At the harmonic transition-state theory on r²SCAN+rVV10//rev-vdW-DF2 level, Ir(CO)2(ads) → Ir(CO)(ads) + CO(ads) on Ir(100) (remark: the same calculation in rev-vdW-DF2 missed its lab check on barriers; DFT didn't follow the whole path) shows a log10(k1/s⁻¹), forward step, T = 200 °C of 11.7, a log10(k1/s⁻¹), forward step, T = 300 °C of 11.8, a log10(k1/s⁻¹), forward step, T = 400 °C of 11.9 and a log10 of the backward rate constant in site⁻¹ s⁻¹ at 300 °C and unit coverages of 9.6. According to harmonic transition-state theory on rev-vdW-DF2, the reaction Ru(Me-amd)2(CO)2* + O* → Ru(CH3NC(CH3)NCH2)(Me-amd)(CO)2* + OH* on Ru(0001) (Me-amd: N,N'-dimethylacetamidinate) (remark: this method missed its lab check on barriers; the barrier may be far too high, as the path may not begin at the reactant's lowest pose) has a base-10 logarithm of the per-site forward rate constant in s⁻¹ at 200 °C and unit coverages of 0.2, a base-10 logarithm of the per-site forward rate constant in s⁻¹ at 300 °C and unit coverages of 2.4, a base-10 logarithm of the per-site forward rate constant in s⁻¹ at 400 °C and unit coverages of 4.0 and a log10 of the backward rate constant in site⁻¹ s⁻¹ at 300 °C and unit coverages of 4.2. At the harmonic transition-state theory on optB88-vdW//rev-vdW-DF2 level, the surface reaction SiH2OC(CF3)(CHC(CF3)(O))(ads) → hfac(ads) + SiH2(ads) on Rh(100) (hfac: hexafluoroacetylacetonate) (remark: the same calculation in rev-vdW-DF2 missed its lab check on barriers; the saddle is mainly another motion than the bond's breaking; a reactant or product has no intact minimum; further bonds break past the saddle) shows a log10(k1/s⁻¹), forward step, T = 200 °C of 12.3, a log10(k1/s⁻¹), forward step, T = 300 °C of 12.3 and a log10(k1/s⁻¹), forward step, T = 400 °C of 12.4. At the harmonic transition-state theory on RPBE//rev-vdW-DF2 level, the reaction MoO2Cl2* → MoO2Cl* + Cl* on Mo(321) precovered with 5.4 Al per nm² (1.11 nm² cell) (remark: it may split as it lands; may be too fast, as any rise to the separated fragments isn't counted) shows a log10(k1/s⁻¹), forward step, T = 200 °C of 8.1, a log10(k1/s⁻¹), forward step, T = 300 °C of 9.0 and a log10(k1/s⁻¹), forward step, T = 400 °C of 9.6. At the harmonic transition-state theory on RPBE//rev-vdW-DF2 level, the elementary step SiH2OCH(CH3)2* → CH3CH(CH3)O* + SiH2* over Si/Ti-terminated C54-TiSi2(131) with lattice axes ordered a < b < c shows a log10(k1/s⁻¹), forward step, T = 200 °C of 11.1, a log10(k1/s⁻¹), forward step, T = 300 °C of 11.4, a log10(k1/s⁻¹), forward step, T = 400 °C of 11.7 and a log10 of the backward rate constant in site⁻¹ s⁻¹ at 300 °C and unit coverages of 6.6. According to harmonic transition-state theory on rev-vdW-DF2, the reaction Cu(P(CH3)3)(Cp)* → Cu(cyclo[CCHCHCHCH])(P(CH3)3)* + H* on Al-terminated θ-CuAl2(001) precovered with 21.9 Cu per nm² (1.83 nm² of surface per periodic cell) (remark: this method missed its lab check on clean surfaces' barriers; an adsorbate's ring lies on the surface, and has nearly left its metal; it may split as it lands; the layer has a lower arrangement that the search missed; the surface itself rearranges; the layer is metastable; may be too fast, as any rise to the separated fragments isn't counted) has a log10(k1/s⁻¹), forward step, T = 200 °C of 0.3, a log10(k1/s⁻¹), forward step, T = 300 °C of 2.5 and a log10(k1/s⁻¹), forward step, T = 400 °C of 4.0. According to harmonic transition-state theory on RPBE//rev-vdW-DF2, the reaction Ru(C6H6)(chd)* → Ru(chd)* + C6H6* on Al-terminated RuAl(100) precovered with 14.9 Al per nm² (1.61 nm² cell, chd: 1,3-cyclohexadiene) (remark: the barrier may be too high, as the path starts above the reactants' lowest state; the layer is metastable; DFT didn't follow the whole path; may be too fast, as any rise to the separated fragments isn't counted; the reactant is unbound in this method, so this means little) has a log10(k1/s⁻¹), forward step, T = 200 °C of -4.6, a log10(k1/s⁻¹), forward step, T = 300 °C of -1.8 and a log10(k1/s⁻¹), forward step, T = 400 °C of 0.2. At the harmonic transition-state theory on r²SCAN+rVV10//rev-vdW-DF2 level, cyclo[CCCCHCH]* -> CCHCHCC* on Si/Ti-terminated Ti5Si3(0001) (remark: the same calculation in rev-vdW-DF2 missed its lab check on barriers; run without spin, with rev-vdW-DF2's change with spin added; the program warned about an electronic state) shows a log10(k1/s⁻¹), forward step, T = 200 °C of -1.7, a log10(k1/s⁻¹), forward step, T = 300 °C of 1.0, a log10(k1/s⁻¹), forward step, T = 400 °C of 2.8 and a log10 of the reverse rate coefficient in s⁻¹ at 300 °C of 7.7. At the harmonic transition-state theory on rev-vdW-DF2 level, the reaction Al(CH3CH(CH2)CH3)2(MeCp)* → Al(CH3CH(CH2)CH3)2* + (MeCp)* on Al-terminated D023-ZrAl3(110) (remark: this method missed its lab check on barriers) shows a log10(k1/s⁻¹), forward step, T = 200 °C of 12.0, a log10(k1/s⁻¹), forward step, T = 300 °C of 12.3, a log10(k1/s⁻¹), forward step, T = 400 °C of 12.5, a log10 of the backward rate constant in site⁻¹ s⁻¹ at 300 °C and unit coverages of 4.8 and a log₁₀ of the surface reaction probability per collision from the gas phase at 300 °C of 0.0. According to harmonic transition-state theory on r²SCAN+rVV10//rev-vdW-DF2, the reaction Mo((CH3)3CN)2(N(CH3)2)2* → Mo(CH3C(CH2)(CH3)N)((CH3)3CN)(N(CH3)2)2* + H* on Si-terminated Mo3Si(110) (remark: the same calculation in rev-vdW-DF2 missed its lab check on barriers) has a log10(k1/s⁻¹), forward step, T = 200 °C of -4.7, a log10(k1/s⁻¹), forward step, T = 300 °C of -1.6 and a log10(k1/s⁻¹), forward step, T = 400 °C of 0.6. According to harmonic transition-state theory on rev-vdW-DF2, the reaction Al(N(CH3)2)3Cl* → Al(N(CH3)2)3* + Cl* on Al/Cu-terminated η2-CuAl(001) (axes b < c < a) (remark: this method missed its lab check on barriers) has a log10(k1/s⁻¹), forward step, T = 200 °C of 2.5, a log10(k1/s⁻¹), forward step, T = 300 °C of 4.5, a log10(k1/s⁻¹), forward step, T = 400 °C of 5.9 and a log10 of the backward rate constant in site⁻¹ s⁻¹ at 300 °C and unit coverages of 3.5.